Simulation summary

HSE run on ZrGeC2 (P3m1) finished: calculated smallest direct gap = 1.966 eV, hole mass (harmonic mean over directions) = 1.061 m_e